Simulation summary

At the HSE06 level, a neutral V vacancy in TaVO5 [Pnma] (28-atom cell) shows a total spin moment ms of the cell of 3 Bohr magnetons.
At the MACE-MPA-0 (machine-learned potential) level, ordered Sn0.75Si0.125Ge0.125O2 [#71] shows a formation energy of -1.89 eV per atom.
According to PBE, a two-dimensional crystal of ordered Mg0.25Cd0.75I2 has a conduction band minimum below the vacuum level of 4.01 eV.
At the PBEsol level, Si7Ge6Sn [#8] shows a cell parameter a of 6.866 Å, a b of 3.964 Å and a c lattice constant of 22.79 Å.
At the PBE level, a (0001) slab of quartz (silica) [#152] (12.7 Å slab) shows a VBM depth below vacuum of 8.36 eV. Experimentally, SiO2 (amorphous) has an ionisation energy of 9.4 eV.
At the r2SCAN level, Ga substituting for Si in HfSiN2O [P21] (1 in 6) shows a ΔE_sub of 4.33 eV.
At the PBEsol level, Sb substituting for As (Sb_As) (site 2 of 2) in nickel arsenide [#8] (1 out of 18) shows a cell parameter a of 6.233 Å, a b of 10.82 Å, a c lattice constant of 4.984 Å, a mean dopant–neighbour distance over the 6 closest atoms of 2.559 Å and a lattice volume change on a per-atom basis of 1.092 %.
According to r2SCAN, a neutral Cu vacancy in Ti2W2Cu [Cm] (25-atom cell, from the pure elements) (remark: doubtful: it includes the strain energy of another functional's geometry) has a defect formation energy of 1.63 eV.